Calculated properties

Formula & Space group & Case & Method & Remark & Result & measured \\
\hline
Rb2SnO2 & P-1 & - & r2SCAN+rVV10 & - & density 4.47 g/cm³; energy above competing phases -12 meV/atom; cohesive energy 3.71 eV/atom & - \\
La$_{4}$N$_{3}$H & Cmmm, orthorhombic & - & r²SCAN & - & shear modulus 53 GPa; Young's modulus 135 GPa & - \\
La$_{3}$AsO(100) slab & Pm$\bar{3}$m, cubic & - & r2SCAN+rVV10 & - & surface energy 0.8 J/m² & - \\
Si$_{3}$Te$_{4}$ & R$\bar{3}$m, rhombohedral & - & the bands' velocities (r2SCAN, with PBEsol's spin-orbit correction) & - & plasma energy in r2SCAN, with any correction for spin-orbit coupling 3.29 eV & - \\
RbLiBeTe2 & Cmme & - & r2SCAN+rVV10 with the gap of HSE06, with independent particles & - & film's extinction coefficient k at 365 nm 0.00; film's refractive index n at 365 nm 2.72 & - \\
Al$_{5}$As$_{3}$Se$_{3}$ & Pmm2, orthorhombic & - & an optimally tuned hybrid (PBE-based) & - & tuned share of exact exchange at short range 40.4 %; spread of the Wannier function that it's tuned on 2.26 Å² & - \\
Hg$_{5}$Te$_{4}$S(11$\bar{2}$0) slab & P3m1, trigonal & - & r2SCAN+rVV10 & - & ionization potential 5.2 eV & - \\
YHS & P$\bar{6}$m2, hexagonal & - & r²SCAN & - & theoretical band gap 2.2 eV & - \\
MoMg$_{3}$O$_{6}$ & R$\bar{3}$, rhombohedral & - & r2SCAN+rVV10 & - & volume 11 Å³ per atom & - \\
Sn$_{3}$BaO$_{4}$ & P$\bar{6}$2c, hexagonal & - & r²SCAN & - & energy of formation -1.9 eV per atom & - \\
Sn$_{3}$Se$_{4}$ & R$\bar{3}$m, rhombohedral & - & r2SCAN+rVV10 & - & density 6.08 g/cm³; energy above competing phases 38 meV/atom; cohesive energy 3.45 eV/atom; states at Fermi level 0.33 per eV per atom & - \\
Sn$_{2}$InCo$_{3}$(20$\bar{2}$1) slab & P6/mmm, hexagonal & - & r2SCAN+rVV10 & - & work function 4.5 eV & - \\
Ga$_{2}$Ti$_{6}$C(10$\bar{1}$0) slab & P$\bar{3}$m1, trigonal & - & r²SCAN & - & surface energy 1.8 J/m² & - \\
cubic zinc peroxide & - & - & r²SCAN & - & theoretical least direct gap 3.02 eV & - \\
monoclinic In₂AgAsTe₂ & Cc, monoclinic & - & HSE & - & theoretical band gap 0.6 eV & - \\
RhCaAs$_{2}$ & Pnma, orthorhombic & - & r2SCAN+rVV10 & - & net moment 0.0 μB per atom & - \\
CuGeAsSe & Pca2$_{1}$, orthorhombic & - & HSE & - & theoretical band gap 0.7 eV & - \\
Ta$_{6}$C$_{3}$N(11$\bar{2}$6) slab & R3, rhombohedral & - & r²SCAN & - & surface energy 2.9 J/m² & - \\
InGeSe$_{3}$ & R$\bar{3}$, rhombohedral & - & r2SCAN+rVV10 & - & shear modulus 18 GPa; Young's modulus 46 GPa & - \\
CdMg$_{4}$S$_{5}$ & I$\bar{4}$m2, tetragonal & - & r²SCAN & - & net moment 0.0 μB per atom & - \\
CrB2 & R-3m & double counting: fixed, bands: r2scan, kelvin: 600 & r2SCAN+DMFT at 600 K with a fixed double counting & with mostly assumed scattering & paramagnet's electronic thermal conductivity at 600 K by DMFT 38.6 W/(m K) & - \\
SnNi$_{4}$Ge$_{3}$ & Imm2, orthorhombic & - & r²SCAN & - & shear modulus 49 GPa; Young's modulus 132 GPa & - \\
magnesium aluminum oxide & Imma, orthorhombic & - & Boltzmann equation in r2SCAN & - & share of the lattice thermal conductivity that is tunnelling between modes at 300 K by the Boltzmann equation in r2SCAN 1.47 %; ratio of the best direction's lattice thermal conductivity to the worst's at 300 K by the Boltzmann equation in r2SCAN 1.04; lattice thermal conductivity in its worst direction at 300 K by the Boltzmann equation in r2SCAN 45.87 W/(m K); mean width of the phonons, as a share of their frequency, in r2SCAN at 300 K 0.5 %; mean lattice thermal conductivity at 300 K by the Boltzmann equation in r2SCAN 47.14 W/(m K) & MgAl2O4 (spinel, Fd-3m): thermal conductivity 15.1 W/(m K) (ceramic) \\
MoV$_{6}$(3$\bar{1}$$\bar{2}$1) slab & R$\bar{3}$, rhombohedral & - & r²SCAN & - & surface energy 2.9 J/m² & - \\